We ran PET-OMAD-S (machine-learned potential) on Al2B2P3N (P3m1, #156) and found that its lowest optical phonon frequency at Γ (imaginary shown as negative) is 108.6 cm-1. We ran vdW-DF2 on gallium(III) telluride (I41md, #109) (lattice parameters set to Al2Te3 values) and found that its average electron effective mass is 0.38 m_e. Experiment gives unstrained Ga2Te3 (α, cubic, F-43m) an electron mass of 0.39 m_e. When TiRu4Al3 (Cmcm) is calculated with GGA-PBEsol (remark: doubtful: it relaxed to a cell whose proportions differ from the given one's by over 8%), the E_form is -0.68 eV per atom. When Cd4Zn2S3Te3 (Cm, #8) (-0.5% equibiaxial strain in (001)) is calculated with PET-OMat-S (machine-learned potential), the strain energy per atom is 0.418 meV per atom and the mean biaxial stress (tension positive) is -0.455 GPa. When Pd5Ag2Bi (I4/mmm, #139) is calculated with SCAN+rVV10, the near-Fermi-level density of states (DOS, window half-width ≈ 0.2 eV) is 0.453 states/eV per atom. We ran HSE06 hybrid DFT on RuGaCl6 (R-3) (+3% biaxial strain in the (0001) plane) and found that its lattice parameter a is 6.203 Å, its c lattice constant is 15.73 Å, its crystallographic density Dx is 3.644 g/cm^3, its average nearest-neighbor distance is 2.380 Å, its d_min(Ga–first shell) is 2.406 Å and its maximum first-shell bond length around gallium is 2.406 Å. When W2Ni (I4/mcm, #140) is calculated with GGA-PBEsol, the average volume per atom is 13.9 Å3/atom. When ZrNbGaC (P-6m2, #187) is calculated with HSEsol, the average volume per atom is 15.1 Å3/atom. When Ni3Sb4 (C2/m, #12) (under 7.5 GPa) is calculated with r2SCAN meta-GGA, the lattice parameter a is 12.03 Å, the unit-cell parameter b is 3.952 Å, the c lattice constant is 5.332 Å, the crystallographic density Dx is 8.992 g/cm^3, the average nearest-neighbor distance is 2.543 Å and the d_min(Sb–first shell) is 2.502 Å. We ran PET-OMat-S (machine-learned potential) on Co5RuAl6 (Cmmm, #65) (lattice parameters set to Rh5RuAl6 values) and found that its K0 is 109 GPa. When NaIrF6 (R-3m, #166) is calculated with DFT-LDA, the net spin moment is 0.25 μB/atom. When CaFeBi2O6 (R3, #146) is calculated with PET-OMat-S (machine-learned potential), the average volume per atom is 14.4 Å3/atom.